Computed values

| Compound | Symmetry | System | Functional | Result | measured |
|---|---|---|---|---|---|
| calcium aluminum pentahydride | C2/c | - | HSE06 | theoretical smallest direct gap 4.30 eV | - |
| CuNpO4 | P2_1/c | - | r2SCAN | bulk elastic modulus 118 GPa | - |
| GdCoGe3 | I4mm | - | r2SCAN | ΔEf -0.48 eV atom⁻¹ | - |
| K3AsF6 | C2/m | - | r2SCAN | theoretical density 2.68 g/cm³; formation energy ΔEcp relative to the most competing phases 92 meV per atom; cohesive energy per atom 3.72 eV atom⁻¹ | - |
| KAgAu2Se2 | P2/c | - | HSE06 | volume per atom 30.9 Å³/atom | - |
| cesium hydride | Pm-3m | - | GW (G0W0 from HSE06) | theoretical band-gap energy 5.14 eV | CsH (Fm-3m): band gap = 4.4 eV (at zero pressure) |
| calcium borohydride | P3_121 | compare: structure | PBEsol | GGA-PBEsol bandgap Eg 6.11 eV | - |
| Ti4O5 | I4/m | - | PBE | bulk elastic modulus 201 GPa | - |
| PuSc2Ru | Cmmm | - | PBE | net magnetic moment μ 0.00 μB/atom | - |
| LuCdGa | P63mc | - | r2SCAN | modulus of rigidity 52.9 GPa; tensile modulus 129 GPa | - |
| LaAuCdAs2 | P2/m | - | r2SCAN+rVV10 | theoretical band-gap energy 0.00 eV | - |
| CrTiF6 | I4/mmm | - | r2SCAN+U | ΔEf -3.29 eV atom⁻¹ | - |